{"compound": "NH2/NH-terminated β-Si3N4(0001) with 6.0 NH2 nm⁻² and 6.0 NH nm⁻²", "system": "N atom (in C6H18N3Zr; bonded to 2 C and Zr; accepting an H bond from N; one of 3 alike) of the adsorbed product of the step N-H* + Zr(NMe2)4 → N-Zr(NMe2)3* + HNMe2, adsorption density 0.67 nm⁻²", "method": "HSE06 ΔSCF on r²SCAN+rVV10 geometries", "remark": "its lab check passed, but had no case like this; the product may have lower forms", "N 1s core-level binding energy (CLBE, from the surface's pre-adsorption vacuum level, aligned to one measured peak) [eV]": 401.24, "ΔE_B(N 1s) relative to the substrate line [eV]": 0.80}